Simulation summary

crystal, symmetry, case, functional, remark, result
hexagonal AlMn6Sn5Zr, "P-6m2, hexagonal", -, PET-OMat-S (machine-learned potential), -, elastic constant C44 57.44 GPa; Poisson's ratio (Hill average) 0.193; longitudinal speed of sound in a polycrystal 4.831 km/s; transverse speed of sound in a polycrystal 2.980 km/s; elastic Debye temperature 381.2 K
tetragonal Be4CdTe5, "I-4m2, tetragonal", -, hybrid DFT (HSE06), -, calculated band gap 2.46 eV
tetragonal BaLa2S4, "I-42d, tetragonal", "antimony at the sulfur position, 1 out of 16", hybrid DFT (HSE06), doubtful: it includes the strain energy of another functional's geometry, substitution energy 3.51 eV
tetragonal HfPtRuSi2, "I-4m2, tetragonal", -, DFT (PBEsol), -, volume 15.2 Å³/atom
CoAuCuSn3, P-3m1, "(10-10) surface, 3.5 Å film", DFT (LDA), doubtful: it includes the strain energy of another functional's geometry, surface energy 1.04 J/m2
tetragonal Al4Cu2Ni, "I4/mmm, tetragonal", "neutral nickel antisite on the aluminum site, 28-atom cell, chemical potentials of the pure elements", OFR2, doubtful: it includes the strain energy of another functional's geometry, formation energy 0.33 eV
β-BiFeO3, "Pnma, orthorhombic", "(001) slab, 5.4 Å thin film", hybrid DFT (HSE06), not the ground state, calculated band gap 2.30 eV
monoclinic Cd5SSe2Te2, "Cm, monoclinic", "(010) slab, 8.8 Å thin film", DFT (r2SCAN), -, electron affinity 4.00 eV